DFT results

crystal  functional  remark  migration barrier of the pair of substitutional Sb and a vacancy on Ru sites (along [1-100]) [eV]  migration barrier of the pair of substitutional Sb and a vacancy on Ru sites (along [11-2-6]) [eV]
Sb grain-boundary diffusion in the (11-21)[1-100] symmetric tilt GB of HCP Ru  r2SCAN  this method missed its lab check  1.92  1.92